- Fe2Pt4Ni3 [C2/m]: hybrid DFT (HSE06) computed band gap 0.0 eV
- silver(II) sulfate [I-4], (100)-oriented surface, 5.9 Å film: HSEsol computed band gap 0.0 eV
- strontium stannate [R-3c], (11-20)-oriented surface, 8.6 Å film: DFT (r2SCAN) surface energy 1.4 J/m2
- SrHOCl [P6_3mc], (11-20)-oriented surface, 10.3 Å film: vdW-DF3-opt2 ionization energy 6.1 eV
- Ca2LaFe3O9 [P-3m1]: SevenNet-l3i5 (machine-learned potential) volume 12 Å³/atom
- RuRh2Pt [I-4m2], (100)-oriented surface, 9.5 Å film: hybrid DFT (HSE06) work function 5.3 eV
- Zr3Ta3Si2Ge [P-62m]: PET-OMAD-S (machine-learned potential) elastic Debye temperature 345.8 K
- tetragonal SrTiO3 [I4/mcm], Lu substituting for Sr, 1 in 8: DFT (PBEsol) (remark: doubtful) net spin moment of the cell 0.310 μB, largest spin moment on one atom 0.030 μB
- V6Cr3MoAl2 [I4mm]: r2SCAN-L computed band gap 0.0 eV
- RuIr [Cm], neutral Ir(Ru) defect (site 4 of 5), 30-atom cell, Ir-rich: PET-MAD-S 1.6 (machine-learned potential) formation energy 0.0 eV
- Sc2AsPO8 [Amm2]: GAM (remark: doubtful) hole mass (harmonic mean over directions) 1.911 m_e
- Ti4NbN4 [I4/m], (100)-oriented surface, 10.0 Å film: HSE03 density of states within about 0.2 eV of the Fermi level 0.397 states/eV per atom
- 2H-MoSe2 [P63/mmc], Na substituting for Mo, 1 in 8: r2SCAN+D3(BJ) substitution energy 4.4 eV
- TiRh2Si [I4/mmm], (100)-oriented surface, 5.9 Å film: DFT (r2SCAN) mean distance to the nearest neighbour 2.498 Å, distance between the film's outermost nuclei 4.191 Å, shortest distance between two atoms 2.456 Å
- IrBiSe [P2_13]: DFT (r2SCAN) formation energy -0.3 eV/atom
- Y2Cu2O5 [C2/m], (100)-oriented surface, 17.2 Å film: r2SCAN+D3(BJ) work function 4.9 eV
- strontium nitride hydride [R-3m], (11-20)-oriented surface, 13.2 Å film: DFT (PBEsol) ionization energy 2.5 eV
- Ti2Ir2In [P4/mbm], neutral V(Ti) defect, 30-atom cell: DFT (r2SCAN) density of states within about 0.4 eV of the Fermi level 0.662 states/eV per atom
- Bi2PbSnO6 [R3]: mBJ computed band gap 3.2 eV
- BeCd3Te2Se2 [Cmm2]: DFT (PBEsol) computed band gap 0.9 eV
- PbSnSe2 [R-3m], (11-20) surface, 8.5 Å film: hybrid DFT (HSE06) computed band gap 1.2 eV
- Al2AsSb [R-3m], neutral H(i) defect, 28-atom cell, from the pure elements: DFT (LDA) (remark: doubtful: it includes the strain energy of another functional's geometry) formation energy 0.5 eV
- Hf5TaFe4 [P4/mmm], (101) surface, 9.2 Å film: DFT (PBEsol) surface energy 2.8 J/m2
- Hf4ZrS5Se5 [Cm], two-dimensional (2D) nanosheet, 2 layers: mBEEF (remark: doubtful) electron affinity 5.2 eV
- MgYSn2 [I4/mmm], (100)-oriented surface, 6.8 Å film: SCAN+rVV10 density of states within about 0.2 eV of the Fermi level 0.478 states/eV per atom
- Mn3WO6 [R3], Au(Mn) defect (site 2 of 3), 1 in 12: vdW-DF-cx net spin moment of the cell 16 μB, largest spin moment on one atom 4.415 μB
- ReSTe [P-1], two-dimensional (2D) nanosheet, 3 layers: HSEsol electron affinity 4.0 eV
- MgCu2SnSe4 [Pmn2_1], (010)-oriented surface, 14.0 Å film: DFT (PBEsol) work function 5.1 eV
- Ca3Ag2Ge4 [C2/m], (010) surface, 6.5 Å film: DFT (LDA) (remark: doubtful: it includes the strain energy of another functional's geometry) surface energy 1.1 J/m2
- Fe3Co5 [P3m1]: PET-OMat-S (machine-learned potential) (remark: without LO-TO splitting) highest zone-center phonon frequency 270 cm-1
- Zr2TiS6 [C2/m], two-dimensional (2D) nanosheet, 2 layers: r2SCAN+D3(BJ) electron affinity 5.7 eV
- Ca3Ga4Si2, (110)-oriented film, about 8 Å thick (on the ordered crystal's own axes): DFT (LDA) density of states within about 0.2 eV of the Fermi level 0.522 states/eV per atom